According to r2SCAN with spin-orbit coupling, half-Heusler yttrium palladium bismuthide has a share of the conduction edge's spins on one axis in r2SCAN of 50 %, a spin splitting at the conduction edge in r2SCAN of 33 meV, a spin splitting at the valence edge in r2SCAN of 0.000 meV, a Rashba coefficient of the conduction edge in r2SCAN of 0.57 eV Å and a valley splitting of the valence edge in r2SCAN of 0.000 meV.

At the r2SCAN with spin-orbit coupling level, BaGaGeH in P3m1 shows a share of the conduction edge's spins on one axis in r2SCAN of 50 %, a spin splitting at the conduction edge in r2SCAN of 0.000 meV, a spin splitting at the valence edge in r2SCAN of 0.000 meV, a Rashba coefficient of the conduction edge in r2SCAN of 0.18 eV Å and a Rashba coefficient of the valence edge in r2SCAN of 0.00 eV Å.

According to r2SCAN with spin-orbit coupling, Na₃YBi₂ in Pmn2₁ has a share of the conduction edge's spins on one axis in r2SCAN of 100 %, a spin splitting at the conduction edge in r2SCAN of 7 meV, a share of the valence edge's spins on one axis in r2SCAN of 71 %, a spin splitting at the valence edge in r2SCAN of 1 meV and a Rashba coefficient of the conduction edge in r2SCAN of 0.45 eV Å.

According to r2SCAN with spin-orbit coupling, Bi₂Cu₂HgS₅ in R3m has a share of the conduction edge's spins on one axis in r2SCAN of 50 %, a spin splitting at the conduction edge in r2SCAN of 27 meV, a spin splitting at the valence edge in r2SCAN of 0.000 meV, a Rashba coefficient of the conduction edge in r2SCAN of 0.87 eV Å and a Rashba coefficient of the valence edge in r2SCAN of 0.00 eV Å.

At the r2SCAN with spin-orbit coupling level, LiInTe₂ (lithium indium telluride) in P4̄m2 shows a share of the conduction edge's spins on one axis in r2SCAN of 50 %, an overall share of the conduction edge's spins on one axis in r2SCAN of 50 % and a valley splitting of the valence edge in r2SCAN of 0.000 meV.

At the r2SCAN with spin-orbit coupling level, Ag3TeBr in Cc shows a share of the conduction edge's spins on one axis in r2SCAN of 55 % and a valley splitting of the valence edge in r2SCAN of 0.000 meV.

According to r2SCAN with spin-orbit coupling, stannite-type Cu₂ZnSiTe₄ has a share of the conduction edge's spins on one axis in r2SCAN of 64 %, an overall share of the conduction edge's spins on one axis in r2SCAN of 50 % and a valley splitting of the valence edge in r2SCAN of 0.000 meV.

According to r2SCAN with spin-orbit coupling, Cu₂HgF₈ in I422 has a share of the conduction edge's spins on one axis in r2SCAN of 100 %, a spin splitting at the conduction edge in r2SCAN of 8 meV, a share of the valence edge's spins on one axis in r2SCAN of 100 %, a spin splitting at the valence edge in r2SCAN of 146 meV and a Rashba coefficient of the conduction edge in r2SCAN of 0.15 eV Å.

At the r2SCAN with spin-orbit coupling level, TlHgInTe₄ in I4̄ shows a share of the conduction edge's spins on one axis in r2SCAN of 50 %, an overall share of the conduction edge's spins on one axis in r2SCAN of 50 % and a valley splitting of the valence edge in r2SCAN of 0.000 meV.

At the r2SCAN with spin-orbit coupling level, K₃YBi₂ in P6₃mc shows a share of the conduction edge's spins on one axis in r2SCAN of 50 %, a spin splitting at the conduction edge in r2SCAN of 7 meV, a spin splitting at the valence edge in r2SCAN of 23 meV, a Rashba coefficient of the conduction edge in r2SCAN of 0.35 eV Å and a valley splitting of the valence edge in r2SCAN of 0.000 meV.